## freestanding (111)-oriented HfO2 thin film 5 cation layers thick, cut from the ferroelectric orthorhombic Pca2_1 phase, polar axis: c, biaxial strain: -1.5%, adsorbates per 44 Å² cell: 1 OH⁻ (positive face) + 1 H⁺ (negative face)
r²SCAN+rVV10 results
remark: not checked against measurements; sensitive to the arrangement of H; the k-mesh can miss a band edge
ionisation energy (polarization's positive face): 6.56 eV
ionisation energy (polarization's negative face): 6.25 eV
electron affinity (polarization's positive face): 2.01 eV
electron affinity (polarization's negative face): 1.70 eV
calculated band gap (counting any surface states): 4.55 eV